DFT results

Compound & Symmetry & Case & Functional & Remark & Isotropic ⁷³Ge hyperfine coupling a [MHz] & Axial ⁷³Ge hyperfine coupling b (A∥ = a + 2b) [MHz] \\
\hline
diamond-cubic Ge & Fd-3m & Cu on Ge's site, at the measured lattice, charge -1, spin 1, about C3v symmetry, nucleus: Ge with 1 Cu at 2.31 Å and 3 Ge at 2.45 Å, 2.31 Å from the atom with the most spin & HSE06 & the ground state is unsure; probably depends on the cell's size; sensitive to the k-mesh; rough, as it's sensitive to the k-mesh; the isotropic part lacks core polarization & 5.61 & 0.02 \\
zinc-blende SiGe & F-43m & B on Ge's site next to interstitial F, an ordered alloy, charge -1, spin 1/2, about Cs symmetry, nucleus: Ge with 4 Si at 2.40 to 2.41 Å, 3.25 Å from the atom with the most spin & r2SCAN on HSE06 geometries & this charge is never the stable one; probably depends on the cell's size; the isotropic part lacks core polarization & -21.8 & 0.60 \\
rutile GeO2 & P42/mnm & Cd on Ge's site, charge -1, spin 1/2, about D2h symmetry, nucleus: Ge with 6 O at 1.79 to 1.93 Å, 3.48 Å from the atom with the most spin, mean of 4 alike & DD-PBE0 on HSE06 geometries & the isotropic part lacks core polarization & 0.65 & -0.04 \\